Computed values

PBEsol predicts that Nb₃Tl [No. 223] has a net moment of 0.00 μB per atom.
Experimentally, NaSbSe2 (Fm-3m) has a band gap of 1.3 eV (298 K, approximate). r²SCAN with spin-orbit coupling gives NaSbSe₂ [No. 166] a band gap with spin-orbit coupling in r2SCAN of 0.86 eV.
r²SCAN gives OsBi2 [Pnnm] an energy of formation of 0.39 eV per atom.
HSE06 gives MgBeTe2 [I-42d] a computed band gap of 2.86 eV.
r²SCAN gives Ba2YNbO6 [I4/m] a net moment of 0.00 μB per atom.
HSE06 gives cubic CsPbBr3 [Pm-3m] a computed least direct gap of 2.13 eV.
r²SCAN predicts that Au₂ZrAl [No. 225] has an energy of formation of -0.58 eV per atom.
Boltzmann equation in PBEsol gives eitelite Na₂Mg(CO₃)₂ (temperature: 300) a mean lattice thermal conductivity at 300 K by the Boltzmann equation in PBEsol of 2.70 W/(m K).
r²SCAN gives ScPt₂Si [No. 63] a spin polarisation of the current, negative for the minority spin of 0.0 %, a lowest plasma frequency of any direction of 2.87 eV, a highest plasma frequency of any direction of 5.00 eV, a resistivity times mean free path of 22.5 10⁻¹⁶ Ω m², a resistivity times mean free path, along the best axis of 13.2 10⁻¹⁶ Ω m² and a resistivity times mean free path, along the worst axis of 35.4 10⁻¹⁶ Ω m².
r²SCAN+rVV10 gives trirutile-type lithium hexafluorogermanate a bulk modulus of 63 GPa.
r²SCAN predicts that Ba₂LaNbO₆ [No. 12] has an energy of formation of -3.31 eV per atom.
r²SCAN gives Tl₂CdSnSe₄ [No. 121] an electronic permittivity of 8.49.
r²SCAN, averaged at 300 K gives reidite (ZrSiO4) [I41/a] a mean hole mass of 2.21 mₑ.
PBEsol, of the electrons alone gives cubic magnesium fluorozirconate a refractive index of 1.427 and a birefringence of 0.000.
In experiments on KSbS2 (C2/c), the density is 3.19 g/cm³ (direct density measurement). r²SCAN+rVV10 predicts that KSbS₂ [No. 166] has a density of 3.64 g/cm³, an energy above competing phases of 64 meV/atom and a cohesive energy of 3.27 eV/atom.
r²SCAN predicts that scandium sesquioxide (Sc₂O₃) [No. 167] has a lattice thermal conductivity in its best direction at 300 K by the Boltzmann equation in r2SCAN of 15.54 W/(m K), a free path beyond which half of the heat is carried at 300 K by the Boltzmann equation in r2SCAN of 50.9 nm and a mean lattice thermal conductivity with one isotope of each element at 300 K by the Boltzmann equation in r2SCAN of 15.53 W/(m K).